Computed values

Formula	Case	Functional	Remark	Result
α-In2Se3-like monolayer Ga2S3	at +2% biaxial strain, in a form with both metals fourfold, on the polar form's lattice	r2SCAN+rVV10	not checked against measurements	E − E_polar 52.59 meV per 5-atom cell
single-layer α-In2Se3-structured Al2SSe2 with atomic planes S/Al/Se/Al/Se from the bottom up	relative to the fourfold-metal-below polar form and on its lattice, a polar AbBaC stacking	PBEsol	not checked against measurements	E − E_polar -3.69 meV per 5-atom cell
an α-In2Se3-type monolayer of In2Se2Te (Se-In-Te-In-Se from the bottom)	in a form that is polar, but stacked as AbBaC, on its own relaxed lattice	PBEsol	not checked against measurements; rough, as the gap is nearly or fully closed; the gap closes away from the polar form, so it's sensitive to the k-mesh	E − E_polar 5.13 meV per 5-atom cell
Ga2S2Se quintuple layer of α-In2Se3 type (Se-Ga-S-Ga-S from the top)	opposite-polarity state, independently optimized lattice, zero at the polar form with the fourfold cation beneath	r2SCAN	not checked against measurements	E − E_polar 27.96 meV per 5-atom cell
Al2Se2Te quintuple layer of α-In2Se3 type (Se-Al-Te-Al-Se from the top)	in a form with sixfold metals and the middle anion off-centre, on its own relaxed lattice	r2SCAN	not checked against measurements	E − E_polar 22.78 meV per 5-atom cell
Al2SeTe2 quintuple layer of α-In2Se3 type (Te-Al-Se-Al-Te from the top)	in a form that is polar, but stacked as AbBaC, on its own relaxed lattice	LDA	not checked against measurements; the gap closes away from the polar form, so it's sensitive to the k-mesh	E − E_polar 18.84 meV per 5-atom cell
an α-In2Se3-type monolayer of In2SeTe2 (Te-In-Se-In-Te from the bottom)	in a form with sixfold metals and the middle anion off-centre, on its own relaxed lattice	r2SCAN+rVV10	not checked against measurements	E − E_polar 95.60 meV per 5-atom cell
1L AlGaSe3 (α-In2Se3 prototype, bottom→top Se-Al-Se-Ga-Se)	the polar form is the one with its fourfold metal below, in a form with sixfold metals and the middle anion off-centre, on the polar form's lattice	PBEsol	not checked against measurements	E − E_polar -88.91 meV per 5-atom cell
an α-In2Se3-type monolayer of AlInTe3 (Te-Al-Te-In-Te from the bottom)	the polar form is the one with its fourfold metal below, in a form with sixfold metals and the middle anion centred (AbCaB), on its own relaxed lattice	r2SCAN+rVV10	not checked against measurements	E − E_polar 237.79 meV per 5-atom cell
AlGaSeTe2 monolayer (α-In2Se3 type, Te-Al-Se-Ga-Te bottom to top)	polarization-flipped form with the fourfold metal on top, at the lattice of the polar form with the fourfold metal at the bottom	r2SCAN	not checked against measurements; the gap closes away from the polar form, so it's sensitive to the k-mesh; the polar form is unstable	E − E_polar -306.70 meV per 5-atom cell
single-layer α-In2Se3-structured Ga2SSe2 with atomic planes S/Ga/Se/Ga/Se from the bottom up	polarization-flipped form with the fourfold metal on top, at the lattice of the polar form with the fourfold metal at the bottom	r2SCAN+rVV10	not checked against measurements	E − E_polar 31.60 meV per 5-atom cell; electric potential of the vacuum above relative to the vacuum below 1.586 V
1L GaInTe3 (α-In2Se3 prototype, bottom→top Te-Ga-Te-In-Te)	AbCaB (6-fold/6-fold, centred middle anion) vs. polar phase with 4-fold metal at bottom, variable cell	LDA	not checked against measurements; the gap closes away from the polar form, so it's sensitive to the k-mesh	E − E_polar 202.33 meV per 5-atom cell